DFT (r2SCAN) gives PuRb₂O₅ in P4/mmm a magnetic moment of 0.2 Bohr magnetons per atom.
hybrid DFT (HSE06) predicts that ReU₃Cs₂O₁₂ in R-3m has a maximum magnitude of the atomic-sphere moment μ(U) of 0.89 μB.
r2SCAN shifted to the HSE06 gap gives MnYBaS₄ in P-1 a refractive index at 589 nm at 34° to the c axis of 2.53, a 589 nm refractive index along an indicatrix axis inclined at 22° to b of 2.84 and a real part of the refractive index at 589 nm with the electric field 17° off the a axis of 3.65.
DFT (r2SCAN) gives Nb₃Mg₂Bi₃O₁₄ in R-3m a m_e* (∥ ab) of 0.99 m0 and an effective electron mass in the c direction of 0.34 m0.